{"compound": "an As vacancy near the interface of Al2O3 on As-terminated In0.5Ga0.5As(001)", "system": "1.1 Å into the In0.5Ga0.5As from interface 1, the upper As-terminated (001) face of In0.5Ga0.5As against Al2O3, at a site bonded to 1 Al + 1 Ga + 1 In, Fermi level at the VBM of In0.5Ga0.5As, against grey As", "method": "HSE06 hybrid DFT", "remark": "one site in one model; not checked against measurements", "E_form(q = -1) [eV]": 2.63}
{"compound": "initially bare cubic TaN(100), then modified (N replaced by 3 F: 1.3 per nm²)", "system": "recoil ejection of F from the surface, kick along the outward normal to the F atom, which has 1 F-Ta bond to the surface and is outermost, 0.77 nm² cell at 0 K, one trajectory after a recoil of 6.3 eV", "method": "r2SCAN molecular dynamics", "remark": "the fragment may still share charge with the slab where its flight was stopped", "increase in potential energy at t = 7.01 fs [eV]": 1.37, "increase in potential energy at t = 15.27 fs [eV]": 2.90, "increase in potential energy at t = 23.46 fs [eV]": 3.78, "increase in potential energy at t = 34.96 fs [eV]": 4.37, "increase in potential energy at t = 47.8 fs [eV]": 4.65}